Calculated properties

Within DFT-HSE06, the P_Si-Va_C complex in 4H-carborundum (4H polytype, charge +2, spin 1/2, on the quasi-cubic site of C and the quasi-cubic site of Si, about C3v symmetry, nucleus: C with 4 Si at 1.87 to 1.89 Å, 4.34 Å from the atom with the most spin, mean of 6 alike) is found to have an isotropic ¹³C hyperfine coupling constant of 2.72 MHz, an axial component b of the carbon-13 hyperfine tensor (A∥ = a + 2b) of 0.68 MHz, a spin-up minus spin-down electron count in the atom's Voronoi cell of 0.006 electrons and a N_p↑ − N_p↓ in the atom's PAW sphere of 0.003 electrons.